Relaxed structures from a DFT study of In on P's site in InP (F-43m)

They can include metastable forms, forms that only their symmetry keeps from distorting, and reference structures, such as a clean host or a free molecule. Many lattices were held, and may come from another functional. Learned potentials proposed many of the starting structures, and made any amorphous part.

A supercell with the defect (109 In and 107 P atoms, charge -1, net moment 1 μB), relaxed in HSE06:
216
Lattice="0 0 17.7201 0 17.7203 0 -17.7203 0 0" pbc="T T T"
In -5.894 0 0.001
In -14.754 2.967 0.009
In -2.979 2.962 0.013
In -0.003 5.907 0.003
In -2.952 8.867 -0.001
In -17.712 11.821 0.005
In -11.811 11.813 -0.001
In -5.916 11.803 0.005
In -14.777 14.749 0.021
In -8.853 14.768 -0.001
In -11.816 17.716 0.004
P -4.431 13.285 1.437
P -16.231 1.493 1.488
P -10.335 1.475 1.475
P -4.5 1.544 1.487
P -13.279 4.442 1.481
P -1.478 4.432 1.477
P -7.416 4.464 1.468
P -16.244 7.386 1.475
P -10.336 7.383 1.471
P -4.431 7.388 1.474
P -13.255 10.303 1.469
P -7.397 10.324 1.475
P -1.473 10.339 1.474
P -16.181 13.218 1.497
P -10.333 13.291 1.474
P -13.293 16.242 1.478
P -7.379 16.247 1.473
In -1.504 16.201 1.522
In -2.942 11.843 2.942
In -5.867 14.784 2.938
In -8.853 0.001 2.952
In -2.954 0.143 2.992
In -11.81 2.952 2.957
In -5.953 2.999 2.958
In -0.01 2.957 2.97
In -14.764 5.915 2.957
In -8.872 5.922 2.958
In -2.958 5.909 2.958
In -11.795 8.849 2.959
In -17.718 8.867 2.954
In -5.904 8.867 2.955
In -14.721 11.764 2.96
In -8.852 11.82 2.954
In -17.64 14.71 3.01
In -11.816 14.763 2.958
In -14.778 17.699 2.97
P -13.289 1.475 4.429
P -7.392 1.482 4.439
P -16.239 4.439 4.433
P -10.336 4.434 4.434
P -4.44 4.443 4.441
P -13.281 7.385 4.435
P -7.386 7.392 4.431
P -1.474 7.387 4.431
P -16.236 10.323 4.442
P -10.325 10.336 4.43
P -4.421 10.345 4.419
P -13.278 13.278 4.442
P -7.368 13.304 4.416
P -10.333 16.246 4.429
P -4.435 16.283 4.442
P -1.471 1.562 4.523
P -1.451 13.241 4.48
P -16.182 16.224 4.503
In -11.811 0.001 5.907
In -14.768 2.951 5.908
In -8.865 2.956 5.911
In -17.717 5.913 5.909
In -11.812 5.905 5.913
In -5.913 5.918 5.911
In -14.761 8.854 5.913
In -8.856 8.864 5.909
In -2.956 8.866 5.903
In -11.8 11.809 5.911
In -5.899 11.822 5.898
In 0.001 11.778 5.942
In -8.851 14.766 5.9
In -2.943 14.778 5.879
In -17.713 17.716 5.9
In -5.919 17.717 5.921
In -2.96 3.008 5.963
In -14.721 14.76 5.956
P -16.241 1.477 7.391
P -10.339 1.48 7.388
P -4.439 1.484 7.395
P -13.29 4.429 7.387
P -7.389 4.435 7.386
P -1.466 4.469 7.421
P -16.238 7.382 7.391
P -10.333 7.386 7.385
P -4.433 7.392 7.385
P -13.282 10.333 7.387
P -7.379 10.341 7.379
P -1.48 10.309 7.411
P -16.235 13.278 7.397
P -10.325 13.289 7.384
P -4.422 13.3 7.377
P -7.399 16.245 7.398
P -1.473 16.246 7.383
P -13.256 16.251 7.417
In -14.764 0.003 8.863
In -8.868 0.004 8.864
In -2.952 0.001 8.853
In -17.716 2.955 8.863
In -11.816 2.955 8.863
In -5.913 2.957 8.863
In -14.764 5.903 8.864
In -8.863 5.908 8.861
In -2.961 5.926 8.872
In -17.716 8.848 8.871
In -11.811 8.858 8.862
In -5.911 8.864 8.856
In -14.761 11.807 8.866
In -8.855 11.811 8.856
In -2.956 11.816 8.855
In -17.718 14.766 8.854
In -11.795 14.761 8.87
In -5.905 14.765 8.854
P -13.29 1.478 10.34
P -7.393 1.482 10.335
P -1.476 1.477 10.334
P -16.241 4.43 10.34
P -10.337 4.432 10.336
P -4.438 4.438 10.333
P -13.288 7.383 10.337
P -7.387 7.387 10.333
P -1.473 7.383 10.338
P -16.238 10.328 10.337
P -10.333 10.335 10.334
P -4.433 10.335 10.328
P -13.281 13.285 10.334
P -7.386 13.289 10.329
P -1.474 13.289 10.333
P -16.243 16.245 10.334
P -10.337 16.249 10.337
P -4.431 16.246 10.332
In -11.81 0.003 11.811
In -5.913 0.002 11.805
In -14.768 2.951 11.818
In -8.865 2.955 11.816
In -2.959 2.956 11.803
In -17.716 5.914 11.807
In -11.815 5.904 11.816
In -5.915 5.908 11.813
In -2.961 8.848 11.796
In -14.764 8.856 11.817
In -8.862 8.859 11.812
In -17.717 11.81 11.806
In -11.812 11.807 11.815
In -5.912 11.809 11.803
In -14.764 14.763 11.805
In -8.873 14.761 11.798
In -2.958 14.763 11.811
In -0.003 17.718 11.812
P -16.247 1.474 13.292
P -10.34 1.478 13.292
P -4.439 1.483 13.276
P -13.292 4.428 13.293
P -7.39 4.431 13.289
P -1.487 4.453 13.267
P -16.241 7.38 13.291
P -10.337 7.384 13.289
P -4.438 7.388 13.284
P -13.289 10.332 13.291
P -7.388 10.334 13.285
P -1.466 10.3 13.252
P -16.238 13.286 13.279
P -10.335 13.286 13.286
P -4.44 13.279 13.277
P -13.277 16.238 13.277
P -1.478 16.243 13.287
P -7.417 16.253 13.256
In -0.006 2.987 14.733
In -2.959 11.759 14.714
In -5.955 14.762 14.719
In -8.862 0.003 14.767
In -11.819 2.95 14.771
In -5.912 2.954 14.767
In -14.769 5.902 14.77
In -8.865 5.905 14.766
In -2.959 5.916 14.764
In -17.716 8.857 14.765
In -11.816 8.857 14.766
In -5.913 8.858 14.764
In -14.767 11.812 14.769
In -8.864 11.809 14.765
In -11.809 14.763 14.768
In -0.008 14.75 14.76
In -14.751 17.712 14.751
In -2.98 17.708 14.755
P -13.295 1.472 16.248
P -7.387 1.476 16.244
P -1.515 1.534 16.184
P -16.247 4.427 16.246
P -10.339 4.429 16.243
P -4.438 4.443 16.239
P -13.29 7.38 16.242
P -7.393 7.385 16.239
P -1.476 7.386 16.244
P -16.242 10.33 16.243
P -10.339 10.332 16.24
P -4.438 10.327 16.238
P -1.47 13.2 16.158
P -13.289 13.291 16.245
P -7.392 13.281 16.238
P -16.227 16.231 16.222
P -10.335 16.245 16.245
P -4.502 16.236 16.173
In -17.672 0.117 17.596
In -2.952 14.735 17.572
In -8.862 2.954 17.718
In -11.811 5.909 17.717
In -5.912 5.915 17.718
In -14.764 8.858 17.717
In -8.867 8.857 17.717
